Computed values

r²SCAN+rVV10 gives a short-circuit capacitor model of (001) Hf₀.₅Zr₀.₅O₂ in the monoclinic P21/c structure, contacted on both sides by TaN(111) with Ta termination (8 cation planes thick, ordered alloy, clamped to the polar phase's lattice, twofold axis a along the polar phase's long axis, rock-salt TaN strained to fit the film, abrupt single-domain model) (remark: the same calculation in HSE06 missed its lab check) an electron injection barrier (average of top and bottom contacts) of 0.44 eV and a two-interface average hole barrier Φh of 3.91 eV.
RPBE on r²SCAN+rVV10 geometries gives the short-circuited TiN(111)/Pca2_1-Hf₀.₅Zr₀.₅O₂(001)/TiN(111) heterostructure with each electrode terminated by its N plane (8 cation planes thick, ordered alloy, rock-salt TiN strained to fit the film, abrupt single-domain model, polarization counted from cubic fluorite, with 1/2 H added for each outermost cation at its top interface, polarized away from the top interface) (remark: the same calculation in HSE06 missed its lab check; an electrode reconstructed) a Φn (P pointing away from the interface) of 1.82 eV, an electron Schottky barrier height with polarization pointing toward the interface of 4.00 eV, a p-type SBH (polarization away from the interface) of 2.39 eV and a Φp (P pointing toward the interface) of 0.21 eV.
PBEsol with a finer k-mesh on r²SCAN+rVV10 geometries predicts that the short-circuited ZrN(111)/Pca2_1-ZrO₂(001)/ZrN(111) heterostructure with each electrode terminated by its Zr plane (8 cation planes thick, rock-salt ZrN strained to fit the film, abrupt single-domain model, polarization counted from cubic fluorite) (remark: the same calculation in HSE06 missed its lab check; the electrode is strained by up to 6.2%; a band edge is near the Fermi level in r2SCAN+rVV10, so carriers may spill into the film; electrons in the film probably pin an interface's barrier) has a Φn (P pointing away from the interface) of 0.65 eV and an electron Schottky barrier height with polarization pointing toward the interface of 0.15 eV.
TASK on r²SCAN+rVV10 geometries gives a ferroelectric o-phase (Pca21) ZrO₂ (001) layer between two grounded W (110) contacts (8 cation planes thick, bcc W strained to fit the film, abrupt single-domain model, polarization counted from cubic fluorite, with 1/2 O removed and 1/2 N added for each outermost cation at its top interface, polarized away from the top interface) (remark: the same calculation in HSE06 missed its lab check) a Φn (P pointing away from the interface) of 1.77 eV, an electron Schottky barrier height with polarization pointing toward the interface of 2.24 eV, a p-type SBH (polarization away from the interface) of 3.35 eV and a Φp (P pointing toward the interface) of 2.88 eV.
TASK on r²SCAN+rVV10 geometries gives a wurtzite-phase Al₀.₈₆B₀.₁₄N (0001) layer between two grounded W-terminated WN (0001) contacts (8 cation planes thick, ordered alloy with zigzag chains of the rarer cation, NiAs-type WN strained to fit the film, single domain) (remark: the same calculation in HSE06 missed its lab check; the electrode is strained by up to 5.5%; an interface reacted) a Φn (P pointing away from the interface) of 2.92 eV, an electron Schottky barrier height with polarization pointing toward the interface of 3.21 eV, a p-type SBH (polarization away from the interface) of 3.21 eV and a Φp (P pointing toward the interface) of 2.92 eV.
RPBE on r²SCAN+rVV10 geometries predicts that a ferroelectric o-phase (Pca21) Hf₀.₅Zr₀.₅O₂ (001) layer between two grounded Mo (110) contacts (8 cation planes thick, ordered alloy, bcc Mo strained to fit the film, abrupt single-domain model, polarization counted from cubic fluorite, with Nb in place of the metal of the electrode's first plane at its top interface, polarized toward the top interface) (remark: the same calculation in HSE06 missed its lab check) has a Φn (P pointing away from the interface) of 1.39 eV, an electron Schottky barrier height with polarization pointing toward the interface of 1.06 eV, a p-type SBH (polarization away from the interface) of 2.77 eV and a Φp (P pointing toward the interface) of 3.11 eV.
r²SCAN+rVV10 gives (0001)-oriented wurtzite Al₀.₆₇Sc₀.₃₃N between short-circuited titanium-terminated TiN(111) electrodes (8 cation planes thick, ordered alloy with zigzag chains of the rarer cation, rock-salt TiN strained to fit the film, abrupt single-domain model, with 1/3 H added for each outermost cation at its top interface, polarized away from the top interface) (remark: the same calculation in HSE06 missed its lab check; the electrode is strained by up to 5.6%) a Φn (P pointing away from the interface) of 0.76 eV, an electron Schottky barrier height with polarization pointing toward the interface of 1.79 eV, a p-type SBH (polarization away from the interface) of 2.66 eV and a Φp (P pointing toward the interface) of 1.63 eV.
PBEsol with a finer k-mesh on r²SCAN+rVV10 geometries predicts that a shorted capacitor of polar (Pca21) ZrO2 (001) between Ti-ended TiN(111) electrodes (8 cation planes thick, rock-salt TiN strained to fit the film, abrupt single-domain model, polarization counted from cubic fluorite, with 1/2 O added for each outermost cation at its top interface, polarized toward the top interface) (remark: the same calculation in HSE06 missed its lab check) has a Φn (P pointing away from the interface) of 0.76 eV, an electron Schottky barrier height with polarization pointing toward the interface of 0.31 eV, a p-type SBH (polarization away from the interface) of 3.08 eV and a Φp (P pointing toward the interface) of 3.54 eV.
RPBE on r²SCAN+rVV10 geometries gives a shorted capacitor of polar (Pca21) Hf0.5Zr0.5O2 (001) on Ti-ended TiN(111) and under Al(111) (8 cation planes thick, ordered alloy, rock-salt TiN and fcc Al strained to fit the film, abrupt single-domain model, polarization counted from cubic fluorite, polarized away from the top interface) (remark: the same calculation in HSE06 missed its lab check; the top electrode is strained by up to 6.9%; an electrode reconstructed; the film became distorted at an interface) a Φn (P pointing away from the interface) of 1.16 eV, an electron Schottky barrier height with polarization pointing toward the interface of 0.31 eV, a p-type SBH (polarization away from the interface) of 2.94 eV and a Φp (P pointing toward the interface) of 3.79 eV.
RPBE on r²SCAN+rVV10 geometries predicts that (0001)-oriented wurtzite ZnO between short-circuited hafnium-terminated HfN(111) electrodes (8 cation planes thick, rock-salt HfN strained to fit the film, single domain) (remark: the same calculation in HSE06 missed its lab check; an interface reacted; sensitive to the k-mesh; a band edge is near the Fermi level in r2SCAN+rVV10, so carriers may spill into the film) has a Φn (P pointing away from the interface) of -0.23 eV, an electron Schottky barrier height with polarization pointing toward the interface of -0.41 eV, a p-type SBH (polarization away from the interface) of 1.14 eV and a Φp (P pointing toward the interface) of 1.32 eV.
HSE06 band edges on the r²SCAN+rVV10 line-up gives a T-phase (P4mm) BaTiO₃ (001) layer between two grounded Al (001) contacts (16 cation planes thick, ending in TiO2 below and BaO above, fcc Al strained to fit the film, started as one domain, polarized toward the top interface, polarity named as it started) (remark: this method missed its lab check; the film split into two opposed domains, so its polarization and field are only means; an electrode reconstructed; carriers spilled into the film in r2SCAN+rVV10, so barriers and fields reflect a pinned band edge, not the interface; rough, as the potential in the film isn't linear) a Φn (P pointing away from the interface) of 0.19 eV, an electron Schottky barrier height with polarization pointing toward the interface of -0.19 eV, a p-type SBH (polarization away from the interface) of 3.06 eV and a Φp (P pointing toward the interface) of 3.44 eV.
RPBE on r²SCAN+rVV10 geometries predicts that the Au(001)/BaTiO₃(001)/SrRuO₃(001) capacitor, listed top to bottom, with SrO-ended SrRuO₃ and tetragonal P4mm BaTiO₃, in short circuit (17 cation planes thick, ending in TiO2, cubic perovskite SrRuO3 and fcc Au strained to fit the film, abrupt single-domain model, polarized away from the top interface, reached by spontaneous reversal from the opposite polarity) (remark: the same calculation in HSE06 missed its lab check; sensitive to the k-mesh; a band edge is near the Fermi level in r2SCAN+rVV10, so carriers may spill into the film) has a Φn (P pointing away from the interface) of 0.11 eV, an electron Schottky barrier height with polarization pointing toward the interface of 0.04 eV, a p-type SBH (polarization away from the interface) of 1.80 eV and a Φp (P pointing toward the interface) of 1.87 eV.
RPBE on r²SCAN+rVV10 geometries predicts that a shorted capacitor of polar (Pca21) Hf0.5Zr0.5O2 (001) between Nb(001) electrodes (8 cation planes thick, ordered alloy, bcc Nb strained to fit the film, abrupt single-domain model, polarization counted from cubic fluorite) (remark: the same calculation in HSE06 missed its lab check) has a Φn (P pointing away from the interface) of 1.22 eV, an electron Schottky barrier height with polarization pointing toward the interface of 0.94 eV, a p-type SBH (polarization away from the interface) of 2.93 eV and a Φp (P pointing toward the interface) of 3.21 eV.
TASK on r²SCAN+rVV10 geometries predicts that a shorted capacitor of polar (Pca21) HfO2 (001) between Mo(110) electrodes (8 cation planes thick, bcc Mo strained to fit the film, abrupt single-domain model, polarization counted from cubic fluorite, with 1 O added for each outermost cation at its top interface, polarized away from the top interface) (remark: the same calculation in HSE06 missed its lab check) has a Φn (P pointing away from the interface) of 2.91 eV, an electron Schottky barrier height with polarization pointing toward the interface of 2.81 eV, a p-type SBH (polarization away from the interface) of 2.92 eV and a Φp (P pointing toward the interface) of 3.03 eV.
RPBE on r²SCAN+rVV10 geometries gives a ferroelectric o-phase (Pca21) HfO₂ (111) layer between two grounded Ru (0001) contacts (6 cation planes thick, hcp Ru strained to fit the film, abrupt single-domain model, polarization counted from cubic fluorite, with 1/2 O added for each outermost cation at its top interface, polarized away from the top interface) (remark: the same calculation in HSE06 missed its lab check) a Φn (P pointing away from the interface) of 2.48 eV, an electron Schottky barrier height with polarization pointing toward the interface of 2.17 eV, a p-type SBH (polarization away from the interface) of 2.04 eV and a Φp (P pointing toward the interface) of 2.35 eV.
HSE06 band edges on the r²SCAN+rVV10 line-up gives a short-circuited Ru(0001)/wurtzite AlN(0001)/Ru(0001) capacitor (8 cation planes thick, hcp Ru strained to fit the film, abrupt single-domain model, with 2/3 N added for each outermost cation at its top interface, polarized away from the top interface) (remark: this method missed its lab check) a Φn (P pointing away from the interface) of 1.92 eV, an electron Schottky barrier height with polarization pointing toward the interface of 3.23 eV, a p-type SBH (polarization away from the interface) of 3.78 eV and a Φp (P pointing toward the interface) of 2.47 eV.